DFT results

phosphorus at the coincidence-lattice interface of molybdenum (110) with the nitrogen-terminated (111) face of TiN (solute substitution for Mo at a distance of 2.9 Å from the interface plane, one solute per 0.98 nm², 14:13 surface-cell coincidence, 0.8° rotation, strain on TiN 0.2% and -2.7%) was studied in DFT (r2SCAN) (remark: not checked against measurements; an idealized interface, with no sites tried inside the TiN), where its dopant or impurity segregation energy, bulk Mo substitutional site as zero (negative if trapped) equals -0.30 eV.
The reaction B-O + HF → B-F + H-O of one molecule with one B-O bond in borosilicate glass with four B to 15 Si (modelled as Si30B8O72) (at the bond with the lowest transition state found) was studied in r²SCAN+rVV10 (remark: barely checked against measurements; the glass is a bond-switching model; probably about 0.2 eV too low, to judge by coupled cluster on molecules), where its E$_{act}$ with respect to the molecule's most favorable state next to the bond equals 0.88 eV.
the aqueous-phase attack of the HF$_2$⁻ ion that cleaves the Si–N bond of Si(NHSiH$_3$)(NH$_2$)$_2$-NH$_2$ (a cluster representing silicon nitride) (3 additional explicit water molecules, 1 M etchant, associative mechanism) was studied in PBE0-D3(BJ)/SMD//B3LYP-D4 (remark: this method missed its lab check), where its Gibbs free energy of the reactant complex relative to the separated reactants at 25 °C equals 11.9 kJ mol⁻¹, its ΔG‡(TS1) vs. separated reactants (Si–F formation, 25 °C) equals 33.9 kJ mol⁻¹, its ΔG(separated reactants → intermediate adduct) at 25 °C equals -22.6 kJ mol⁻¹, its ΔG(isolated reactants → transition state 2) for cleavage of the Si–N bond at 25 °C equals -9.0 kJ mol⁻¹ and its Gibbs free energy of the product complex relative to the separated reactants at 25 °C equals -31.4 kJ mol⁻¹.
Within DFT (PBEsol), HfO$_2$ (Pca2₁) doped with Ti at 6.25% of the cation sublattice ((111) layer strained biaxially by -2%, random alloy modelled by a single Hf$_{30}$Ti$_2$O$_{64}$ SQS, no domain walls, long axis as 1 and polarization direction as 3, fluorite taken as the nonpolar reference) (remark: not checked against measurements) is found to have an elastic constant C$_{44}$ of 92 GPa, an elastic constant C$_{55}$ of 100 GPa and an elastic constant C$_{66}$ of 141 GPa.
Within rev-vdW-DF2, the reaction CH2C(C)O* + O* → CHC(C)O* + OH* on Mo(321) (remark: not checked against measurements) is found to have a ΔE of reaction with adsorbates at infinite separation of 0.31 eV.
the dissociative attachment process e + GeF$_3$Cl → F⁻ + GeF$_2$Cl in the gas phase was studied in B2GP-PLYP-D3(BJ)//ωB97X-D3(BJ) (remark: not checked against measurements), where its 0 K thermochemical threshold energy equals 1.87 eV.
An O atom (neighbours Ga at 1.86 Å (which has 3 O), Zn at 1.98 Å (4 O), Zn at 2.19 Å (4 O), In at 2.19 Å (5 O); 2.81 Å from the defect) at an O vacancy (charge +1; the missing O was bonded to 1 In, 1 Ga and 2 Zn; nearest metals Ga at 1.7 Å, Zn at 1.8 Å, Zn at 2.0 Å, In at 2.6 Å and Zn at 3.3 Å) in amorphous In-Ga-Zn oxide (In:Ga:Zn = 5:1:6) was studied in LAK on r²SCAN geometries (remark: not checked against measurements; a learned potential made the glass; this form is never the stable one in HSE06), where its isotropic ¹⁷O hyperfine constant a$_{iso}$ equals -27.4 MHz, its ¹⁷O HFC tensor principal value of least magnitude equals -18.5 MHz, its principal ¹⁷O HFCC (middle in magnitude) equals -18.6 MHz and its principal value of A(¹⁷O) with the largest magnitude equals -45.1 MHz.
Within DFT (r2SCAN), an ordered substitutional alloy with Sc occupying 1/8 of the Ga sites in GaAs in F$\bar{4}$3m, #216 (neutral Ga$_7$ScAs$_8$ supercell, space group F$\bar{4}$3m, uniaxial tension along [111], all other stress components relaxed) is found to have a shortest Ga–As bond length at peak stress among bonds present in the unstrained crystal of 2.44 Å, a maximum Ga–As bond length at peak stress (bonds as defined in the unstrained crystal) of 2.93 Å, a shortest Sc–As bond length at peak stress among bonds present in the unstrained crystal of 2.62 Å and a maximum Sc–As bond length at peak stress (bonds as defined in the unstrained crystal) of 2.75 Å.
Within rev-vdW-DF2, the reaction AlCl3* → AlCl2* + Cl* on Al-terminated γ-TiAl(110) (remark: this method puts whole depositions too far uphill) is found to have a ΔE of reaction with adsorbates at infinite separation of 0.16 eV.
The etch step (*O)3Si(CH3) + HF(g) + H2O(g) → (*O)2SiF(CH3) + *OH + H2O(g) (HF breaking the Si-O back bond, with H2O as the proton's relay) on amorphous SiO2 with 4.1 Si-CH3 per nm² (at the Si that starts bonded to O at 1.62, O at 1.64, O at 1.67 and C at 1.85 Å, whose 1.62 Å bond breaks, 1.45 nm² cell) was studied in transition-state theory on r²SCAN+rVV10 (remark: this method missed its lab check on barriers; may include the release of crowding strain; one patch of a glass that a learned potential made; one site of one small amorphous model), where its log10 of the rate constant in s⁻¹ for reaction from the adsorbed state at 25 °C equals -2.2, its log10 of the rate constant in s⁻¹ for reaction from the adsorbed state at 250 °C equals 3.3 and its log10 of the rate constant in s⁻¹ for reaction from the adsorbed state at 600 °C equals 6.1.
Within rev-vdW-DF2, SiH$_2$OCH(CH$_2$N(CH$_3$)$_2$)(CH$_3$) on a (111)-oriented Cu surface (remark: this method missed its lab check) is found to have a formation energy referenced to gas-phase CH$_4$, NH$_3$, H$_2$O, SiH$_4$ and H$_2$ of 2.72 eV.
Within hybrid DFT (HSE06), a regular Si-O bond near the interface of monoclinic HfO2(001) on amorphous SiO2 (0.6 Å into the amorphous SiO2 from interface 1, total charge 0, reaction: Si-O + H2O → Si-OH + H-O) (remark: one path at one site in one model; the bonds that change differ from those named; not checked against measurements) is found to have a forward reaction barrier of 1.59 eV, a back-reaction barrier, E$_b$,rev of 1.50 eV and an energy difference between final and initial states, E$_f$ − E$_i$ of 0.09 eV.
Within r²SCAN ΔSCF, a Ga atom (with a share of the trapped electrons; neighbours O at 1.86, 1.89 and 1.90 Å; nearest metal In at 2.64 Å; 2.92 Å from the defect) at an O vacancy holding one H (charge -1; as H on metal; the missing O was bonded to 2 In and 1 Ga; nearest metals In at 1.8 Å, In at 2.2 Å, Ga at 2.9 Å, Ga at 3.2 Å and Ga at 3.2 Å) in a-InGaO (In:Ga = 2:1) (remark: not checked against measurements; a learned potential made the glass; it may ionize in a larger cell; metals trap two of the electrons, and in HSE06 such forms are almost never as stable as charge +1; without the cell's charged background, about 0.2 eV higher per unit of positive charge) is found to have a gallium 2p core-level binding energy minus its mean value in the film without defects of -0.67 eV.
The removal of one surface atom as AlF(g) on Al(111) surface carrying 14.5 adsorbed fluorine atoms per nm², with no termination before adsorption (0.83 nm² surface cell) was studied in RPBE//r²SCAN+rVV10 (remark: not checked against measurements; a rebuilt layer, which a real surface needn't reach; an upper bound), where its energy required for removal at the least strongly held site found, any ligands being taken from the surface equals 1.58 eV.
Within ωB97M(2)//PBE0-D3(BJ), the gas-phase reaction AsH2(NEt2) → AsH2(NHEt) + C2H4 (remark: not checked against measurements) is found to have a ΔH(298 K) of reaction of 75.3 kJ mol⁻¹.
Within ωB97M-V//ωB97X-D3(BJ), the reaction Si(NCO)(g) + e⁻ → Si⁺(g) + NCO(g) + 2e⁻ (remark: not checked against measurements) is found to have a 0 K thermochemical threshold energy of 12.61 eV.
the loss of one N atom from adsorbed CH$_3$N to the Co/Si-terminated CoSi$_2$(110) surface, leaving CH$_3$* and N* was studied in harmonic transition-state theory on optB88-vdW//rev-vdW-DF2 (remark: the same calculation in rev-vdW-DF2 missed its lab check on barriers), where its log10 k$_{fwd}$ (s⁻¹) at 200 °C equals -10.3, its log10 k$_{fwd}$ (s⁻¹) at 300 °C equals -6.2, its log10 k$_{fwd}$ (s⁻¹) at 400 °C equals -3.4 and its log10 k$_b$ (s⁻¹ per site, unit coverages) at 300 °C equals -2.1.
β′-NbRu (geometry optimized at the r²SCAN level) was studied in HSE06 + Boltzmann transport with a constant mean free path (remark: the same calculation in r2SCAN missed its lab check; the lattice has imaginary phonons at 295 K in one or more functionals; the mean Hall coefficient's sign depends on the scattering that is assumed), where its ordinary Hall coefficient for B ∥ a and ω$_{cτ}$ ≪ 1 at 295 K (R$_H$ < 0 for electrons) equals -0.427 ×10⁻¹⁰ m³/C, its normal Hall coefficient at 295 K in a weak magnetic field parallel to c (negative for n-type conduction) equals -0.661 ×10⁻¹⁰ m³/C and its directionally averaged low-field Hall coefficient R$_0$ at T = 295 K equals -0.505 ×10⁻¹⁰ m³/C.
Within rev-vdW-DF2, the reaction SiClCH3* → CH3* + SiCl* on Si-terminated ZrSi2(021) (axes c < a < b) is found to have a length of the breaking C-Si bond in the transition state of 2.25 Å, an abs(ν$_{imag}$) at the TS, rigid slab of 211 cm⁻¹, a net QTAIM charge on the adsorbate in the transition state of -0.54 e and a ZPE(TS) − ZPE(reactant state) of -0.04 eV.
initially bare wurtzite ZnO(10$\bar{1}$0) with 0.7 O/nm² each replaced by 2 Cl (1.34 nm² surface cell) was studied in HSE06//r²SCAN+rVV10, where its E$_{VBM}$ − E$_{vac}$ of the slab equals -7.05 eV and its CBM of the slab vs. vacuum equals -4.48 eV.
Within a mean-field microkinetic model on optB88-vdW//rev-vdW-DF2 (worse than guessing on published processes), a thermal ALD CoSi film deposited on the cobalt/silicon-terminated (100) face of CoSi by pulsing Co(Me-amd)2 first and SiH$_3$Cl second (doses: 10 Pa for 2 s then 100 Pa for 10 s, with 5 s purges, Me-amd: N,N'-dimethylacetamidinate) (remark: this model missed its lab check; growth from the precursor alone may be false; the precursor already loosens a ligand as it lands; the model has no sink for the precursor's carbon, so any that stays limits growth; unlimited, CVD-like growth from an endless supply of gas, off the film's composition, with solid C favoured) is found to have a net Co growth per cycle at 300 °C of 5900 atoms/nm², a net Si growth per cycle at 300 °C of 12000 atoms/nm², a net Co growth per cycle at 400 °C of 38000 atoms/nm² and a net Si growth per cycle at 400 °C of 75000 atoms/nm².
Within HSE06 on r²SCAN geometries, a Zn atom (bonded to 4 O; 2.69 Å from the defect) (the lower in coupling of 2 such) at interstitial H (charge -1; as H on metal; nearest metals Zn at 1.6 Å, Zn at 1.7 Å, Zn at 2.7 Å, Zn at 2.7 Å and Zn at 2.8 Å) in amorphous In-Zn oxide (In:Zn = 1:5) (remark: such values missed their lab check; a learned potential made the glass; usually not the lowest form at this charge) is found to have a zinc-67 quadrupolar coupling C_Q of -16.7 MHz.
Within ωB97M-V//ωB97X-D3(BJ), the gas-phase dissociation SiF2Br2⁻ → SiF2Br + Br⁻ (remark: not checked against measurements) is found to have a D(0 K) of 1.73 eV.
A Fe atom (bonded to 10 C) of gaseous bis(cyclopentadienyl)iron (FeCp2) (isolated, in vacuum) was studied in r²SCAN ΔSCF on r²SCAN+rVV10 geometries (remark: its calibration, in a metal, may not carry over; less sure for a transition metal in a compound), where its Fe 2p3/2 binding energy (referenced to the vacuum level, calibrated to one measured line) equals 713.31 eV.
gaseous NI (name: nitrogen monoiodide) was studied in ωB97X-D3(BJ), where its R_N–I equals 1.954 Å.
the gas-phase dissociation RuEt(CO)⁺ (rearranged) → Ru(CO)⁺ + C2H5 was studied in ωB97M-V//ωB97X-D3(BJ) (remark: not checked against measurements; a ground state's spin is unsure), where its D(0 K) equals 2.87 eV.
F loss from MoF$_2$* to give MoF* and F* on the Si-terminated (10$\bar{1}$1) facet of hexagonal-phase MoSi$_2$ was studied in r²SCAN+rVV10//rev-vdW-DF2 (remark: the same calculation in rev-vdW-DF2 missed its lab check; the saddle has no imaginary mode on a rigid slab; the surface itself rearranges; the saddle is mainly another motion than the bond's breaking), where its forward activation barrier from the adsorbed reactant equals 0.57 eV.
Within DFT (PBEsol), the C interstitial solute at the 64° (8 $\bar{9}$ 1 12)/(3 2 $\bar{5}$ $\bar{1}$8) asymmetric GB in hcp-Ru (MLIP stability rank 44/106 (rank 1 most stable), solute coverage 0.8 atoms/nm²) (remark: not checked against measurements) is found to have an impurity segregation energy from the most stable site in the ruthenium bulk (negative if the impurity is bound) of -0.74 eV.
Within HSE06 on r²SCAN geometries, an In atom (bonded to 5 O at 1.99 to 2.41 Å) in amorphous phase of In-Ga-Zn-O with 1:1:4 cation stoichiometry (defect-free, melt-quenched sample 3) (remark: such values missed their lab check, which had only other elements; a learned potential made the glass; the sign means little, as η is near 1) is found to have a C_Q(¹¹⁵In) of 348 MHz.
Ba/Nb co-doped tetragonal HfO$_2$ (P42/nmc) with 3.12% Ba and 6.25% Nb on the cation sites (σ = 0, single SQS configuration, Hf$_{29}$Nb$_2$BaO$_{64}$) was studied in hybrid DFT (HSE06) (remark: not checked against measurements; the tetragonal cell is distorted, and is tetragonal only on average), where its average ion-clamped dielectric constant ε$_∞$ equals 4.52.
V_O + 2 H near the a-Al$_2$O$_3$/a-InGaZn$_4$O$_7$ interface (5.2 Å from interface 1 on the amorphous Al$_2$O$_3$ side) was studied in hybrid DFT (HSE06) (remark: one site in one model; not checked against measurements), where its E$_{bind}$(2 H) referenced to free atoms, positive for binding, q = 0 for both initial and final states equals 5.44 eV.
Within harmonic transition-state theory on RPBE//rev-vdW-DF2, the reaction H$_2$O* + I* → HI* + OH* on the Al/Rh-terminated RhAl(110) surface is found to have a common logarithm of the rate constant of the forward reaction in s⁻¹ per site, at 200 °C and unit coverages of -1.0, a common logarithm of the rate constant of the forward reaction in s⁻¹ per site, at 300 °C and unit coverages of 1.3, a common logarithm of the rate constant of the forward reaction in s⁻¹ per site, at 400 °C and unit coverages of 3.0 and a log10 k$_b$ (s⁻¹ per site, unit coverages) at 300 °C of 12.4.